## GeSbI2 (space group P-3m1, #164)
r2SCAN+rVV10 results
energy of formation: -0.21 eV/atom

## MgNi3O6 (space group R3, #146)
r2SCAN results
energy of formation: -1.42 eV/atom

## KCu3Te3 (space group Immm)
r2SCAN+rVV10 results
volume: 26.1 Å³/atom

## K3Mg2PbBi3 (space group P2/c)
r2SCAN+rVV10 results
volume: 35.3 Å³/atom

## CsPbLaF6 (space group Cmcm, #63)
PBE results
theoretical least direct gap: 5.27 eV

## ReCl4 (space group P2/c, #13)
r2SCAN+rVV10 results
net moment: 0.00 μB/atom

## Mn2CrBrCl5 (space group P1, #1)
a test of r2SCAN+U+rVV10's magnetic order (no splitting calculated) results
mean altermagnetic splitting in HSE06: 0.000 eV

## LiMnGe2O6 (space group C2/c)
r2SCAN results
density: 4.48 g/cm³
energy above competing phases: 25 meV/atom
cohesive energy: 4.92 eV/atom

## BaTaNbO6 (space group P-6c2)
r2SCAN results
volume: 15.6 Å³/atom

## BaTiSe3 (space group P63mc, #186)
r2SCAN results
net moment: 0.00 μB/atom

## K4(CO3)(O2) (space group P21, #4)
PBEsol results
volume: 16.8 Å³/atom

## CsFeO2 (space group Ima2, #46), double counting: following, kelvin: 600
PBEsol+DMFT at 600 K results
magnetic ions' share of the states at the poorer edge of the gap by DMFT, taken as 0 if there is no gap or a wide band sets it: 43 %